K3VO3S (P21/m), O vacancy defect, 4f site at (0.05, 0.52, 0.24), at the chemical potential limit giving the lowest defect formation energy / r2SCAN with HSE06 band edges / formation energy in the +2 charge state with the Fermi level at the valence band maximum -0.86 eV
cubic SrTiO3, Ti antisite on the Sr site / r2SCAN with HSE06 band edges (remark: further charges may be stable; The perfect crystal gains by a distortion that a defect or a carrier set off in another calculation, so it is probably unstable at 0 K, and these numbers are for the undistorted form) / (+2/+1) charge transition level below the CBM 0.62 eV
FrVS3 (P-1) / r2SCAN+rVV10 shifted to the HSE06 gap / refractive index at 589 nm in a direction 40° from the a axis 2.36 / RI at 589 nm (47° from the c axis) 2.61 / n (λ = 589 nm, E at 22° to b) 2.94
MnCu6Zn (C2/m) / r2SCAN + SOC / orbital moment μ_L of Mn for b-axis magnetisation 0.011 μ_B / local orbital moment on Mn with [1 0 −0.18] as the spin quantisation axis 0.011 μ_B
Y3MgAgAu2In2 (Amm2) / r²SCAN / EFG tensor eigenvalue V_zz for Au 22.6 ×10²¹ V/m² / gold electric field gradient (EFG) asymmetry parameter 0.48 / magnitude of the Au quadrupole coupling constant 299 MHz / highest NQR transition frequency for Au 155 MHz
CrNiB (C2/m) / r2SCAN + SOC / magnetocrystalline anisotropy constant 0.38 MJ/m³ / magneto-crystalline anisotropy energy E_MCA 0.067 meV per magnetic atom
Y3Fe2CoNi6 (R-3m) / r²SCAN / EFG tensor eigenvalue V_zz for Fe -6.09 ×10²¹ V/m² / iron electric field gradient (EFG) asymmetry parameter 0.00 / EFG tensor eigenvalue V_zz for Co 2.91 ×10²¹ V/m² / cobalt electric field gradient (EFG) asymmetry parameter 0.00 / magnitude of the Co quadrupole coupling constant 29.6 MHz / highest NQR transition frequency for Co 6.33 MHz
LiSrPO4 (P61) / r²SCAN / square root of the per-axis mean-square displacement (MSD) of Li at 298 K 0.108 Å / square root of the per-axis mean-square displacement (MSD) of Sr at 298 K 0.091 Å / square root of the per-axis mean-square displacement (MSD) of P at 298 K 0.074 Å / square root of the per-axis mean-square displacement (MSD) of O at 298 K 0.103 Å
Cs6Cl5 (C2/m) / r2SCAN+rVV10 / heat of formation -2.1 eV/atom
Zr4Mn3Rh (Pmmm) / r²SCAN / Curie transition temperature 816 K / magnetic ordering temperature in the mean-field approximation 1190 K / Weiss constant θ 1170 K
Zr3C (R-3m) / r²SCAN / Zr 4d projected DOS at the Fermi level (states/eV per Zr atom) 0.72 / C 2p projected DOS at the Fermi level (states/eV per C atom) 0.080
Ag2Ga2TeSe3 (C2) / r2SCAN+rVV10 / square root of the per-axis mean-square displacement (MSD) of Ag at 0 K 0.055 Å / square root of the per-axis mean-square displacement (MSD) of Ga at 0 K 0.046 Å / square root of the per-axis mean-square displacement (MSD) of Te at 0 K 0.042 Å / square root of the per-axis mean-square displacement (MSD) of Se at 0 K 0.046 Å